Computed values

* ZrRhSn (P-62c): r2SCAN F_vib including zero-point energy at 50 K 26 meV per atom, F_vib including zero-point energy at 100 K 22 meV per atom, F_vib including zero-point energy at 200 K 1 meV per atom, F_vib including zero-point energy at 298 K -31 meV per atom, F_vib including zero-point energy at 600 K -174 meV per atom, F_vib including zero-point energy at 1000 K -423 meV per atom
* CuC₄N₂H₄Cl₂ (C2/m): r2SCAN+rVV10 and HSE06 static k value 5.4